orthorhombic PtCo6Mn (Pmm2) by PBEsol (remark: doubtful) => density of states within about 0.4 eV of the Fermi level 1.210 states/eV per atom, spin polarisation near the Fermi level -25.58 %, largest spin moment on one atom 1.657 μB